crystal, system, theory, remark, diffusion barrier of the Sn interstitial or interstitialcy along [-101] [eV], diffusion barrier of the Sn interstitial or interstitialcy along [1-21] [eV]
Sn diffusion along the coincidence interface of Rh(111) with O-terminated α-quartz SiO2(0001), "matched at 13:4 surface cells, rotated by 13.9°, SiO2 strained by -1.5% and -1.5%", RPBE, "the same calculation in r2SCAN missed its lab check; an idealized interface; metastable, as the host can rebuild around the defect; may depend on the cell's width", 2.80, 2.80